First-principles data

* orthorhombic Sr3SnS4 (Cmmm): derived from AFQMC on cohesion (with the RPA's size correction) correlation energy contribution to cohesion 1.53 eV/atom
* tetragonal dizirconium silicide (I4/mcm): the RPA on formation and cohesion (on r²SCAN's orbitals) (remark: from hcp Zr) E_f (RPA) -0.796 eV/atom [expt.: formation enthalpy = -50 kcal/mol (CuAl2 type, 298 K)]
* In2SnSe (I-42d): r²SCAN+rVV10 relative mass taken up as O2 in the first step 5.6 %
* orthorhombic NbRuSi (Ima2): r²SCAN formation energy per atom -0.7 eV/atom
* orthorhombic arsenic pentaselenide (Fdd2): diffusion Monte Carlo on cohesion (with LDA's fixed nodes, against r²SCAN+rVV10) DMC correction to the cohesive energy -0.18 eV/atom
* Y3Cu (Pnma), (010) surface: r²SCAN workfunction 2.9 eV
* orthorhombic LiMo2O4 (Imma): r²SCAN+U modulus of elasticity in shear 45 GPa, Young's modulus 115 GPa
* trigonal Sn2Te3 (P-31m), (0001) face: r²SCAN+rVV10 ionization potential (IP) 5.6 eV
* rhombohedral Sb2SiTe4 (R-3m): r²SCAN+rVV10 magnetic moment per atom 0.0 Bohr magnetons per atom
* Al6Ge5 (R-3c): r²SCAN+rVV10 formation energy per atom 0.0 eV/atom
* rhombohedral FeInF6 (R-3): r²SCAN+U magnetic moment per atom 0.0 Bohr magnetons per atom
* V4AlC3 MAX phase, (10-10) face: r²SCAN surface energy 2.1 J m⁻²